Calculated properties

At the optB86b-vdW level, orthorhombic LaYSnTe<sub>7</sub> (space group Amm2, no. 38) shows a magnetic moment of 0.00 μB per atom.
According to HSE06 hybrid DFT, Rb2ZnSiTe4 (space group I-42m) has a magnetic moment of 0.00 μB per atom.
At the r2SCAN+rVV10 level, Ba2Sr2Bi3SnO12 (space group R3) shows a magnetic moment of 0.00 μB per atom.
At the HSE06 hybrid DFT level, Cu2GeO3 (space group C2221) shows a magnetic moment of 0.00 μB per atom.